Computed values

| compound | symmetry | method | result |
|---|---|---|---|
| orthorhombic Ag3CaZn2 | Cmcm, No. 63 | r2SCAN | average Bader volume of Ca 15.8 Å³; average Bader volume of Ag 23.0 Å³; average Bader volume of Zn 17.0 Å³ |
| monoclinic K2PaS4Sr | P2/m, No. 10 | HSE06 | computed direct band gap 2.12 eV |
| tetragonal Ag7Al | P4/mmm, No. 123 | r2SCAN | bare plasma frequency ωpl 7.79 eV; root-mean-square Fermi velocity 12.0 ×10⁵ m/s; product of resistivity and mean free path 10.0 ×10⁻¹⁶ Ω m²; minimum plasma energy ħω_p 7.77 eV; ωp,max 7.80 eV; ρλ along the most favorable axis 9.79 ×10⁻¹⁶ Ω m² |
| tetragonal Ga3V2 | P4/m, No. 83 | r2SCAN | Vzz at the V nucleus -1.01 ×10²¹ V/m²; asymmetry parameter of the electric field gradient at V 0.01; modulus of the vanadium nuclear quadrupole coupling e²Qq/h 1.27 MHz; highest-frequency V NQR line 0.272 MHz |